DFT results

formula	space group	system	functional	remark	result
Ba2Nb2O7	C2/m	+3% uniaxial strain along [010], other dimensions held	GW (G₀W₀@PBEsol)	-	calculated Eg (direct) 5.728 eV
Mg2V2O7	C2/m	-	PBEsol0	-	calculated Eg (direct) 4.927 eV
GaAlSb2	Pmn21	-	PBEsol+D3(BJ)	-	hole effective mass (harmonic mean over directions) 0.145 m₀
Ba2Ag5LaSe5S	Cm	(010) plane strained biaxially by +0.5%	r²SCAN	-	length of lattice vector a 14.49 Å; b 4.380 Å; cell parameter along the c axis 11.64 Å; crystal density 6.217 g/cm³; ⟨dNN⟩ 2.744 Å; min. Ba–1NN distance 3.297 Å
Se2S	C2	-	HSE06+D3	-	calculated Eg (direct) 2.861 eV
Sc2BiAs	R-3m	-	GGA-PBEsol	-	calculated band gap Eg 0.00 eV
CoNiCuAl3	Amm2	-	HSE	-	V/N 12.4 Å³ per atom
MgZr3	Pmm2	-	GGA-PBEsol	-	enthalpy of formation 0.07 eV atom⁻¹
Tl2VF6	Fm-3m	+0.8% strain applied along the [111] axis	PBEsol+SOC	-	total magnetic moment per atom 0.11 Bohr magnetons per atom
La2AuZnSi2	P-6m2	-	HSE	-	electronic density of states near the Fermi level (within about 0.2 eV) 0.661 states/eV per atom
SrHfV2O8	C2/m	-	r²SCAN	-	V/N 15.3 Å³ per atom
Be5Ti	P6/mmm	-	LDA	without LO-TO splitting	ω_max(Γ) 792 cm^-1